First-principles data

transition-state theory on optB88-vdW//r2SCAN+rVV10 (no better than guessing on published processes) gives the initial uptake of tricarbonyl(trimethylenemethane)ruthenium after the inhibitor acetic acid (100 Pa; a layer with a one-molecule gap in each cell wherever it stays) on disordered RuO2 layer on Ru(0001), with 3.8 OH per nm² (a model of ruthenium's native oxide) versus amorphous SiO2 with 4.1 OH per nm² (gas-phase precursor at a pressure of 10 Pa) (remark: r2SCAN+rVV10 missed its lab check on sticking probabilities; first steps on ideal surfaces, not a film's selectivity; one patch of a glass that a learned potential made; the limits are for a further step that takes 1 s or no time; the reference surface relaxed to a lower form; the slab has a lower form; this approach missed its lab check on selectivity; uptake on oxidised Ru is rough) a lower limit of the base-10 logarithm of the rate of uptake on oxidised Ru relative to that on SiO2 at 150 °C of -0.4 and an upper estimate of the log10 relative uptake rate, surface-oxidized Ru versus SiO2, at 150 °C of 2.2.